* diamond cubic Si [Fd-3m], Al on Si's site next to Zn on Si's site, charge 0, spin 1/2, about Cs symmetry, nucleus: Si with 3 Si at 2.32 to 2.37 Å and 1 Zn at 2.39 Å, with the most spin, mean of 2 alike: HSE06 (remark: the cell is far too small for this state) net spin within the atom's Voronoi cell 0.126 electrons, net s-electron spin within the atom's projector augmented-wave sphere 0.005 electrons, p-orbital spin population in the atom's PAW sphere 0.054 electrons, d-orbital spin population in the atom's PAW sphere 0.001 electrons
* HfO2 [Pca21], vacancy of Hf next to a vacancy of O, charge -1, spin 1/2, on the O site with 3 Hf at a mean 2.10 Å, about C1 symmetry, nucleus: Hf with 7 O at 2.06 to 2.25 Å, 3.79 Å from the atom with the most spin: r²SCAN on HSE06 geometries (remark: this charge is never the stable one; the electron may be partly the host's own) net spin within the atom's Voronoi cell 0.003 electrons
* 4H-SiC, H–N complex (Hᵢ–N_C), 4H polytype, charge +1, spin 1/2, on the quasi-cubic site of C, about Cs symmetry, nucleus: Si with 4 C at 1.88 to 1.91 Å and 1 H at 2.00 Å, 2.0 Å from the atom with the most spin: r²SCAN on HSE06 geometries (remark: this charge is never the stable one) net spin within the atom's Voronoi cell 0.011 electrons
* beta-Si₃N₄ [P6₃/m, No. 176], O–C complex (O_N–C_Si), charge -2, spin 1/2, on the N site with 3 Si at a mean 1.74 Å, about C1 symmetry, nucleus: Si with 4 N at 1.72 to 1.77 Å, 3.04 Å from the atom with the most spin: HSE06 net spin within the atom's Voronoi cell 0.023 electrons, net s-electron spin within the atom's projector augmented-wave sphere 0.002 electrons, p-orbital spin population in the atom's PAW sphere 0.006 electrons, d-orbital spin population in the atom's PAW sphere 0.006 electrons